Calculated properties

With HSE06, we obtain for the (001) surface plane of tetragonal SrSnF4 (P4/nmm, tetragonal) (outermost layer Sn, subsurface 2 F, from the bulk band edges) an electron affinity (EA) of 1.9 eV.
Calculations on the (100) surface plane of tetragonal CrGeSbO6 (P42nm, tetragonal) (outermost layer 3 O, subsurface CrGeSb, from the bulk band edges) with HSE06 yield an electron affinity (EA) of 5.2 eV.
Calculations on the (103) surface plane of monoclinic Ge2SeS (P21/m, monoclinic) (outermost layer Se, subsurface S, from the bulk band edges) with r2SCAN+rVV10 yield an electron affinity (EA) of 4.3 eV.
With r2SCAN, we obtain for the (001) surface plane of orthorhombic LiSrBS3 (Pnma, orthorhombic) (outermost layer 3 S, subsurface SrB, from the bulk band edges) an electron affinity (EA) of 3.4 eV.
With r2SCAN+rVV10, we obtain for the (001) surface plane of tetragonal Cu4HfTe4 (I-42m, tetragonal) (outermost layer Cu, subsurface 2 Te, from the bulk band edges) an electron affinity (EA) of 2.8 eV.
Calculations on the (210) surface plane of rutile germanium oxide (outermost layer O, subsurface O, Ge and O, from the bulk band edges) with r2SCAN yield an electron affinity (EA) of 6.2 eV.
Calculations on the (11-20) surface plane of hexagonal BaSrAs2 (P-62m, hexagonal) (outermost layer half a layer of Sr, subsurface 2 Ba, from the bulk band edges) with HSE06 yield an electron affinity (EA) of 1.9 eV.
With HSE06, we obtain for the (10-1) surface plane of monoclinic Ag2ZnSiO4 (Pc, monoclinic) (outermost layer O, subsurface Ag2ZnSi, from the bulk band edges) an electron affinity (EA) of 5.0 eV.
With r2SCAN, we obtain for the (0001) surface plane of hexagonal YAl3C3 (P63/mmc, hexagonal) (outermost layer half a layer of Y, subsurface C, from the bulk band edges) an electron affinity (EA) of 1.9 eV.
With r2SCAN, we obtain for the (001) surface of La2N2Se (C2/c) (ending in half a plane of Se over La, from the bulk band edges) an electron affinity (EA) of 1.6 eV.
Calculations on the (11-2) surface plane of monoclinic KBe2B3O7 (C2/c, monoclinic) (outermost layer KBeO, subsurface Be, from the bulk band edges) with HSE06 yield an electron affinity (EA) of 0.3 eV.
With HSE06, we obtain for the (110) surface plane of monoclinic rubidium iron pyrophosphate (P21/c, monoclinic) (outermost layer O, subsurface half a layer of Rb2O2 and Rb, from the bulk band edges) an electron affinity (EA) of 3.8 eV.
Calculations on the (110) surface plane of trirutile-type lithium hexafluorotitanate (outermost layer F, subsurface 2 F, from the bulk band edges) with HSE06 yield an electron affinity (EA) of 4.7 eV.
With HSE06, we obtain for the (10-11) surface plane of rhombohedral Zr2Ru3Sb2 (R3m, rhombohedral) (outermost layer Sb, subsurface Ru, Zr, Ru, Sb and Ru, from the bulk band edges) an electron affinity (EA) of 3.1 eV.
With r2SCAN+rVV10, we obtain for the (0001) surface plane of rhombohedral CGT (R-3, rhombohedral) (outermost layer 3 Te, subsurface Ge, from the bulk band edges) an electron affinity (EA) of 4.7 eV.
Calculations on the (11-1) surface plane of monoclinic Zn2Si2As3P (C2, monoclinic) (outermost layer ZnSiAsP, subsurface ZnAs, from the bulk band edges) with r2SCAN yield an electron affinity (EA) of 3.8 eV.